- MoVS4 in P-6m2: PBE+D3(BJ) volume per atom 16.8 Å³ per atom
- InSb₃Se₄Te₂, freestanding sheet, on the lattice of BiSb3Se4Te2: DFT (PBE) (remark: doubtful) ionization energy 5.37 eV
- cubic Ca₂Ge, +4.5% biaxial strain in the (001) plane, other dimensions held: DFT (PBE) strain energy Es 32.50 meV/atom, mean biaxial stress (tension positive) 3.478 GPa
- cubic CaFe₄Ti in #216: DFT (PBEsol) (remark: doubtful) crystallographic density Dx 6.301 g/cm^3, avg. NN distance rNN 2.572 Å, a 6.898 Å, mean distance between the titanium site and the 16 closest atoms 2.891 Å
- rhombohedral Ag₂Ba₃ in #148: DFT (PBEsol) calculated VBM–CBM gap 0.00 eV
- trigonal CSn in #156: DFT (LDA) E_form 1.22 eV per atom
- SnSiO4 in Cmmm: PBE+D3(BJ) volume per atom 10.2 Å³ per atom
- trigonal Hg₄SSe₃ in #156, -1.2% biaxial strain in the (0001) plane: PET-OMAD-S (machine-learned potential) strain energy Es 1.892 meV/atom, mean biaxial stress (tension positive) -0.967 GPa